DFT results

## gas-phase reaction Zr(NMe2)2(OiPr)2 → Zr(NMe2)2(OiPr) + OiPr
r2SCAN-D4//PBE0-D3(BJ) results
remark: not checked against measurements
reaction enthalpy for bond cleavage at 298 K: 461.1 kJ mol⁻¹

## monolayer GeS in the SnS structure, at +4% biaxial strain, in a form with the cell's two metals shifted opposite ways, on the polar form's lattice
DFT-LDA results
remark: not checked against measurements
energy relative to the polar phase: 123.45 meV per 4-atom cell

## amorphous indium gallium zinc oxide with an atomic ratio of In:Ga:Zn = 1:3:2, In atom (bonded to 6 O at 2.05 to 2.46 Å), pristine, quenched model 7
HSE06 on r2SCAN geometries results
remark: such values missed their lab check, which had only other elements; a learned potential made the glass; the sign means little, as η is near 1
¹¹⁵In C_Q: 304 MHz

## rutile TiO2 with 1 B for Ti and 1 interstitial H in 8 formula units, lowest arrangement found, stress-free, space group P1, the ideal rutile cell's axes a ≤ b, single domain at 0 K and fixed strain
DFT-LDA results
remark: the same calculation in r2SCAN+rVV10 missed its lab check; the cell is polar, so this may be a frozen ferroelectric's response; undoped rutile TiO2 comes out much too soft
lowest principal static dielectric constant: 58.0
principal static dielectric constant ε_2 (ε_1 ≤ ε_2 ≤ ε_3): 63.7
static dielectric constant ε_s (largest principal component): 102

## amorphous indium gallium zinc oxide with an atomic ratio of In:Ga:Zn = 2:1:2, In atom (with a share of the trapped electrons; neighbours O at 2.09, 2.16, 2.26 and 2.30 Å; nearest metal Ga at 2.59 Å; 3.62 Å from the defect) at an O vacancy holding one H (charge -1; as H on metal; the missing O was bonded to 2 Ga and 1 Zn; nearest metals Zn at 1.7 Å, Ga at 1.8 Å, Ga at 2.6 Å, Zn at 2.9 Å and In at 3.2 Å)
LAK ΔSCF on r2SCAN geometries results
remark: not checked against measurements; a learned potential made the glass; it may ionize in a larger cell; metals trap two of the electrons, and in HSE06 such forms are almost never as stable as charge +1; includes a lasting rearrangement of the glass; without the cell's charged background, about 0.2 eV higher per unit of positive charge
ΔE_B(In 3d) with respect to the pristine-film In average: -0.29 eV

## Si46N32C26H28 model of a-SiCN:H at 21 at% H, one Ne atom, energetically preferred site in one glass model, centered 2.6 Å from the nearest atom of the unperturbed network, closest approach Ne–H at 2.61 Å
rev-vdW-DF2 on r2SCAN+rVV10 geometries results
remark: not checked against measurements; the glass is a bond-switching model
solution energy E_sol (gas-phase reference, negative = bound): -0.10 eV

## reaction 5 Ni(acac)2(g) + 13 Al(C2H5)3(g) → Ni5Al3(s) + 10 Al(C2H5)2(acac)(g) + 19 C2H4(g) + 19/2 H2(g), acac: acetylacetonate
rev-vdW-DF2 results
remark: this method missed its lab check, putting depositions too far uphill
ΔE_elec of reaction: -10.47 eV
thermodynamic driving force as ΔG of reaction at 200 °C, each gas at 1 bar: -24.82 eV
thermodynamic driving force as ΔG of reaction at 300 °C, each gas at 1 bar: -27.30 eV
thermodynamic driving force as ΔG of reaction at 400 °C, each gas at 1 bar: -29.75 eV

## amorphous indium gallium zinc oxide with an atomic ratio of In:Ga:Zn = 1:4:1, O atom (bonded to 4 Ga; 2.86 Å from the defect) at an O vacancy (charge +2; the missing O was bonded to 1 In and 2 Ga; nearest metals Ga at 2.1 Å, Ga at 2.3 Å, Ga at 2.5 Å, In at 2.9 Å and Ga at 2.9 Å)
LAK on r2SCAN geometries results
remark: such values missed their lab check; a learned potential made the glass
C_Q(¹⁷O): 2.69 MHz

## gallium nitride (space group P63mc), ordered alloy with Sc substituting for 1 of 4 Ga atoms, wurtzite, charge-neutral Ga3ScN4 supercell, space group P3m1, Sc occupying entire (0001) planes
r2SCAN meta-GGA results
lattice constant a_avg expressed for the parent unit cell: 3.261 Å
average lattice constant ⟨c⟩ in terms of the host cell: 5.282 Å
misfit volume per Sc solute atom with respect to the pure host: 5.9 Å³

## tetragonal (P42/nmc) ZrO2 with Sr on 3.12% of the cation sites and compensating vacancies on 1.56% of the O sites, clamped to the polar phase's (001) plane at 0% biaxial strain, in its own lowest orientation, one quasi-random Zr31SrO63 cell
r2SCAN+rVV10 results
volume per cation: 34.09 Å³
σ_in-plane, mean (+ tensile, − compressive): 0.9 GPa

## Mo_3 cluster on 1L-MoTe2, lowest-energy non-flat-lying structure
r2SCAN+rVV10 results
shortest Mo-Mo bond length in the cluster: 2.07 Å
closest contact with a surface Te atom: 2.66 Å
Bader charge transfer from the cluster to the support (positive when the cluster loses electrons): 0.49 e
net spin magnetization of the cluster by Hirshfeld partitioning: 1.1 μ_B
E_adh, frozen free-cluster reference (positive = bound): 2.87 eV

## pristine Cu(111), ordered monolayer of the phosphonic acid C6H7O3P (R-PO(OH)2 → RPO3* + H2, R = phenyl), 5.21 × 10¹⁴ molecules/cm², 2 per cell
optB88-vdW on rev-vdW-DF2 geometries results
remark: this kind of calculation missed its lab check; such changes were mostly too negative; noisy by about 0.05 eV; includes a rearrangement of the surface; without spin, though the layer may be magnetic
coating-induced work function change: -0.85 eV

## bare CoSi2(111), ending in a Si-Co-Si trilayer, reaction BuSH → SBu* + H* (by S-H scission; BuSH = butanethiol), 1.10 nm² cell
optB88-vdW//r2SCAN+rVV10 results
remark: r2SCAN+rVV10 missed its lab check on barriers
ΔE‡ (from the adsorbed state): 0.47 eV
transition-state level, with the zero of energy at the separated reactants: -0.64 eV

## reaction MoH2Cp2* + H* → MoHCp2* + H2* on Mo(110) precovered with 11.4 H per nm², surface cell area 1.75 nm²
optB88-vdW//rev-vdW-DF2 results
remark: the same calculation in rev-vdW-DF2 missed its lab check on clean surfaces' barriers; the barrier may be far too high, as the path may not begin at the reactant's lowest pose; the clean surface's value is doubtful; the clean surface's cell may differ in width
coverage-induced shift of the transition-state energy from its clean-surface value, both relative to the gas phase: 1.07 eV

## β-Si3N4(0001) with 6.0 OH and 6.0 NH per nm², carrying the product of O-H* + MoO2(acac)2 → O-MoO2(acac)* + Hacac, H2 adsorbed, 1.50 nm² cell
transition-state theory on ωB97M-V//r2SCAN+rVV10 results
remark: not checked against measurements; the slab has a lower form
log10 of the molecular desorption rate constant in s⁻¹ at 150 °C: 12.7
log10 of the molecular desorption rate constant in s⁻¹ at 250 °C: 12.6
log10 of the molecular desorption rate constant in s⁻¹ at 350 °C: 12.5
log10 of the molecular desorption rate constant in s⁻¹ at 450 °C: 12.4

## second transition state for cleavage of the Si–N bond in the SiCN cluster model Si(NH2)3-NHCH3 by OH⁻ in water, 3 further explicit waters, etchant at 1 mol/L, associative path; at this point: H transfer
B3LYP-D4/C-PCM results
r(Si–N_leaving): 1.928 Å
magnitude of the imaginary wavenumber: 732 cm⁻¹